Calculated properties

Crystal; Case; Theory; Remark; Result
silicon (100)-(2×1) with a single chlorine on each dimer atom; "etch step Cl2(g) → Cl (held as an anion, near the surface but with no covalent bond to it) + Cl (on the site's own Si and its neighbour Si), with the surface's Si-Si (the named bond) parted (the first reaction of Cl2 near the Si-Si dimer bond of (*Ge)2(*SiCl)SiCl; Ge in place of two of the site's Si neighbours), 1.18 nm² cell"; RPBE//r2SCAN+rVV10; "r2SCAN+rVV10 missed its lab check on barriers; another bond may react more easily"; "activation barrier (from the adsorbed state) 1.16 eV; transition-state energy (relative to the separated reactants) 1.27 eV; reverse barrier 0.44 eV; overall barrier (largest rise from any state to a later one) 1.27 eV"
hydroxylated α-cristobalite SiO2(101) with 4.9 single silanols per nm²; "reaction O-SiHCl2* + H2O + H2O → O-SiHCl(OH)* + HCl + H2O (co-reactant's ligand exchange; following O-H* + SiHCl3 → O-SiHCl2* + HCl; the grafted Si is bonded to one O of the surface), 1.63 nm² cell"; ωB97M-V//r2SCAN+rVV10; "r2SCAN+rVV10 missed its lab check on barriers; a higher saddle may lie on the way"; "activation barrier (from the adsorbed state) 0.63 eV; transition-state energy (relative to the separated reactants) -0.58 eV; reverse barrier (from the adsorbed products) 0.52 eV; overall barrier (largest rise from any state to a later one, desorption included) 0.87 eV"